compound; symmetry; system; method; remark; ΔE_sub [eV]
LaZnGa3; I4mm; Al substituting for Ga (5-fold site), 1 in 15; WC; doubtful: it includes the strain energy of another functional's geometry; 0.26